Simulation summary

monoclinic Ca$_{2}$BiMnO$_{6}$ [C2/m]; r²SCAN+U; abs(m$_{spin}$) on Mn (SOC): 3.28 μB
monoclinic Sc$_{8}$Co$_{2}$Ru [C2/m], 99Ru Mössbauer resonance; r2SCAN meta-GGA; Ru Mössbauer isomer shift with respect to ruthenium metal: 0.20 mm/s; signed quadrupole coupling constant (QCC) of Ru: -0.43 mm/s; electric field gradient V$_{zz}$ at Ru: -5.52 ×10²¹ V/m²; Ru quadrupolar asymmetry parameter η$_{Q}$: 0.69